Calculated properties

formula, symmetry, case, functional, remark, result
tetragonal Al7AsSb6, "I-4m2, No. 119", -, HISS+SOC, -, computed band gap 1.59 eV
tetragonal Rb2InH5, "P4/mmm, No. 123", -, DFT-r2SCAN, -, hole mass (harmonic mean over directions) 0.796 m_e; shear modulus (Hill average) 11.81 GPa; Young's modulus (Hill average) 28.90 GPa; elastic constant C11 34.28 GPa; elastic constant C12 1.19 GPa
HgF, I4/mmm, -, r²SCAN+D3(BJ), -, computed smallest direct gap 2.722 eV
orthorhombic CSi4, "Imm2, No. 44", -, PET-OMAD-S (machine-learned potential), -, formation energy 0.14 eV per atom
cubic TaRuCu4, "F-43m, No. 216", -, DFT-PBEsol, -, lowest optical phonon at the zone centre (negative if imaginary) 109.3 cm⁻¹
monoclinic C6H6BrN, "P21/m, No. 11", at 6 GPa, r²SCAN+D3(BJ), -, lowest optical phonon at the zone centre (negative if imaginary) 47.84 cm⁻¹
cubic Ag3TlZrS4, "P-43m, No. 215", -, BEEF-vdW, -, electron effective mass 0.52 electron masses
cubic IrCo, "Pm-3m, No. 221", -, r²SCAN+SOC, not the ground state, magnetic moment 1.64 μB per atom
HfNbPtS6, P3m1, "+2% uniaxial strain along [11-20], other dimensions held", rev-vdW-DF2, -, reflectance at 589 nm 42.88 %; refractive index at 589 nm 4.050; extinction coefficient at 589 nm 1.691; refractive index at 193 nm 2.051; extinction coefficient at 193 nm 1.661
Ge4SSe2Te, R3m, -, r²SCAN+rVV10+SOC, -, computed band gap 0.29 eV
monoclinic Cd2Ge3O8, "C2/m, No. 12", uniaxial strain ε = -2.4% along [100], CHGNet 0.3.0 (machine-learned potential), -, "energy relative to the unstrained cell 2.432 meV/atom; uniaxial stress, positive in tension -2.687 GPa"
hexagonal Ti4ZrSiN2, "P-6m2, No. 187", -, DFT-HSE06, -, volume 13.5 Å³ per atom
rhombohedral Hf2GaC, "R3m, No. 160", -, DFT-r2SCAN, -, formation energy -0.84 eV per atom
orthorhombic InGa3AsP3, "Amm2, No. 38", -, DFT-PBEsol, -, formation energy -0.29 eV per atom
orthorhombic GdPdAl, "Pnma, No. 62", -, DFT-PBEsol, -, formation energy -0.87 eV per atom
InTe, -, free-standing 2D crystal, revTPSS, -, electron affinity 3.77 eV
cubic RhPt3, "Pm-3m, No. 221", -, DFT-r2SCAN, -, lattice constant a 3.906 Å; density 19.18 g/cm³; mean distance to the nearest neighbour 2.762 Å; shortest distance from Pt to its first shell of neighbours 2.762 Å; longest distance from Pt to its first shell of neighbours 2.762 Å
cubic ZnN, "F-43m, No. 216", constrained to the CoN lattice, DFT-PBEsol, -, density of states within about 0.2 eV of the Fermi level 0.595 states/eV per atom; mean Fermi velocity 5.556 10⁵ m/s
TiTaPt2AlCu3, Pmm2, -1% biaxial strain in the (001) plane, DFT-PBEsol, -, volume 14.0 Å³ per atom
Hf3TiS8, -, "free-standing 2D crystal, -1.5% in-plane biaxial strain", DFT-HSE06, -, ionization energy 6.73 eV
Ti6RhPd, Pm-3, -, MACE-MPA-0 (machine-learned potential), -, bulk modulus 144 GPa
tetragonal AgMnSi, "P4/nmm, No. 129", -, SevenNet-0 (machine-learned potential), -, volume 15.0 Å³ per atom
monoclinic LiNb3O8, "P21/c, No. 14", -, optB88-vdW, doubtful: it includes the strain energy of another functional's geometry, formation energy -2.96 eV per atom
monoclinic HfSn2TiS8, "C2/m, No. 12", +3.6% (001) biaxial strain, DFT-PBEsol, -, volume 23.2 Å³ per atom
Sc3NiZn2, P-3m1, on the lattice of Sc3PtZn2, MS-B86bl, -, computed band gap 0.00 eV
tetragonal NbCo2Fe, "P4/mmm, No. 123", -, DFT-PBEsol, not the ground state; without LO-TO splitting, highest zone-center phonon 275 cm⁻¹
HgCdSTe, R3m, -, DFT-PBEsol, -, elastic constant C44 11.93 GPa; Poisson's ratio (Hill average) 0.367; longitudinal speed of sound in a polycrystal 3.182 km/s; transverse speed of sound in a polycrystal 1.460 km/s; elastic Debye temperature 158.3 K
triclinic NaHg2GaS4, "P1, No. 1", -, DFT-r2SCAN, -, hole mass (harmonic mean over directions) 0.493 m_e
monoclinic AuAl, "P21/m, No. 11", uniaxial strain ε = +1.5% along [001], DFT-r2SCAN, -, volume 17.2 Å³ per atom
PbRuO3, P21/m, -, r²SCANh, -, computed band gap 1.10 eV
tetragonal La2CoGa8, "P4/mmm, No. 123", -, DFT-PBEsol, -, computed band gap 0.00 eV
cubic Sr2ScAgO6, "Fm-3m, No. 225", -, DFT (LDA), doubtful: it includes the strain energy of another functional's geometry, formation energy -2.33 eV per atom